Simulation summary

| compound | symmetry | case | functional | remark | ionisation energy [eV] |
|---|---|---|---|---|---|
| orthorhombic Au2 I4 Rb1 Tl1 | I222, #23 | (0 0 1) surface, 8.7 Å thick layer | HSE | - | 6.62 |
| Ruddlesden-Popper Sr$_2$TiO$_4$ | I4/mmm, #139 | (1 0 0) surface, 9.7 Å thick layer | HSE | - | 4.78 |
| ZnAlAsSe | R3m | (11-20) surface, 4.0 Å film | TASK | - | 6.11 |
| monoclinic ordered Hf$_{0.75}$Ti$_{0.25}$S$_{0.5}$Se$_{1.5}$ | C2, #5 | atomically thin sheet, number of layers: 2 | r2SCAN+D3(BJ) | - | 5.91 |
| orthorhombic Cd2 Hg1 S3 | Cmc2$_1$, #36 | (0 1 0) surface, 10.8 Å thick layer | TM | - | 5.80 |
| tetragonal Ga2 Ge1 Se1 | I$\bar{4}$2d, #122 | (1 1 0) surface, 4.0 Å thick layer | HISS | - | 5.72 |
| monoclinic Au1 Se3 Sr1 Y1 | P2$_1$/m, #11 | (0 1 0) surface, 10.2 Å thick layer | GGA-PBEsol | - | 5.21 |
| orthorhombic Na2 O4 U1 | Pbam, #55 | (1 0 0) surface, 5.7 Å thick layer | HISS+SOC | - | 6.95 |
| orthorhombic Ca1 Se4 Y2 | Imma, #74 | (1 1 0) surface, 8.7 Å thick layer | r2SCAN+rVV10 | - | 5.40 |
| rhombohedral As1 B4 P2 Sb1 | R3m, #160 | (11$\bar{2}$0) surface, 6.7 Å thick layer | LDA | - | 5.34 |
| monoclinic Ge2 Mg1 O6 Sn1 | C2/c, #15 | (0 0 1) surface, 8.0 Å thick layer | HISS | - | 7.27 |
| NaAgF2 | R-3m | (010) surface, 9.8 Å film | r²SCAN | - | 5.78 |
| SrHF | P4/nmm | (100) surface, 14.3 Å film | GGA-PBEsol | - | 3.84 |
| monoclinic Hf1 O3 Pb1 | P2$_1$/m, #11 | (0 1 0) surface, 8.6 Å thick layer | r²SCAN | - | 5.45 |
| wolframite-type InVO4 | P2/c | (001) surface, 4.9 Å film | r²SCAN | - | 8.40 |
| Cu2InGaSe2Te2 | C2 | (100) surface, 11.8 Å film | r²SCAN | - | 4.90 |
| rhombohedral Cl1 Cs1 H1 Rb1 | R3m, #160 | (11$\bar{2}$0) surface, 6.8 Å thick layer | HSE | - | 4.15 |
| Hf1 Pt1 Se6 Sn1 | - | neutral Hf-on-Sn antisite defect (Hf$_{\mathrm{Sn}}$) in a sheet, 36 atoms per supercell | rev-vdW-DF2 | - | 5.92 |
| Ba1 Mg1 S2 | - | film, in (001) orientation,, around 9 Å in thickness, indices relative to the ordered structure's axes, outermost Ba exchanged for Sr | LDA | - | 4.94 |
| Ni1 Rb2 Sb2 | - | film, in (100) orientation,, thickness ≈ 7 Å, indices referred to the ordered cell | HSE12 | - | 3.13 |
| tetragonal In1 O4 P1 | I$\bar{4}$, #82 | (1 0 0) surface, 7.8 Å thick layer | GGA-PBEsol | - | 8.26 |
| tetragonal Cl5 Cs2 Tl1 | I4mm, #107 | (1 0 0) surface, 19.3 Å thick layer | HISS+SOC | - | 8.41 |
| Pb4SnS4Te | R3m | (11-20) surface, 6.3 Å film | WC | - | 4.57 |
| Sb1 Sc1 Se2 Te1 | - | atomically thin sheet | AM05 | doubtful | 4.69 |